DFT results

Q: What does r2SCAN meta-GGA give for Al₃NiPt₄ in I4/mmm?
A: The near-Fermi-level density of states (DOS, window half-width ≈ 0.4 eV) is 0.404 states/eV per atom and the highest Γ-point phonon frequency of the simulation cell is 350.4 cm⁻¹.

Task: estimate the DFT-LDA result for BaSr₃Ni₄Si₄ in I4mm (+2.25% (100) biaxial strain, out-of-plane dimension fixed).
Answer: near-Fermi-level density of states (DOS, window half-width ≈ 0.4 eV) 0.713 states/eV per atom